Computed values

formula & symmetry & theory & remark & energy of mixing from Bi4PO4Cl and Sb4PO4Cl in the C2/m structure [meV/atom] \\
\hline
Bi3ClO4PSb & Cm, monoclinic & MACE-MPA-0 (machine-learned potential) & doubtful: the cell and its end members may not have kept one structure & -25.05 \\